Computed values

Compound & Symmetry & System & Functional & Result & measured \\
\hline
ZnLiH$_{2}$ & No. 123 & - & PBEsol & DOS within ~0.2 eV of E$_{F}$ 0.154 states/eV per atom; average Fermi velocity 9.273 10⁵ m/s & - \\
MoWZr$_{2}$N$_{4}$ & No. 8 & biaxial ε$_{∥}$ = -0.5%, (001) plane & r2SCAN & DOS within ~0.2 eV of E$_{F}$ 0.295 states/eV per atom; total energy per atom referenced to zero strain 1.229 meV per atom; ⟨σ$_{∥}$⟩ (tension positive) -3.295 GPa & - \\
Ru$_{3}$LuB$_{2}$ & No. 191 & biaxial ε$_{∥}$ = +1.5%, (0001) plane & WC & DOS within ~0.2 eV of E$_{F}$ 0.641 states/eV per atom & - \\
Sn$_{2}$PbSrSe$_{6}$ & No. 123 & at the lattice parameters of BaPbSn$_{2}$Se$_{6}$ & PBEsol & DOS within ~0.2 eV of E$_{F}$ 0.429 states/eV per atom & - \\
ordered Ta$_{0.5}$Nb$_{0.5}$Ni$_{3}$ & No. 25 & ε$_{biax}$ = +1.5% in the (100) plane, all other strains zero & PBE & DOS within ~0.2 eV of E$_{F}$ 0.670 states/eV per atom; total energy per atom referenced to zero strain 7.990 meV per atom; ⟨σ$_{∥}$⟩ (tension positive) 6.919 GPa & - \\
AlB$_{2}$ & No. 191 & biaxial ε$_{∥}$ = +1.5%, (10$\bar{1}$0) plane & PBEsol & DOS within ~0.2 eV of E$_{F}$ 0.128 states/eV per atom; total energy per atom referenced to zero strain 5.356 meV per atom; ⟨σ$_{∥}$⟩ (tension positive) 6.530 GPa & - \\
As & Cmce & - & LDA & DOS within ~0.2 eV of E$_{F}$ 0.086 states/eV per atom; G$_{VRH}$ 18.85 GPa; Young's modulus (Voigt–Reuss–Hill average) 49.40 GPa; Poisson's ratio (Voigt–Reuss–Hill average) 0.310 & As (R-3m): Young's modulus = 75.8 GPa \\
Ti$_{2}$HF & No. 115 & - & PBEsol & DOS within ~0.2 eV of E$_{F}$ 0.490 states/eV per atom; average Fermi velocity 2.339 10⁵ m/s & - \\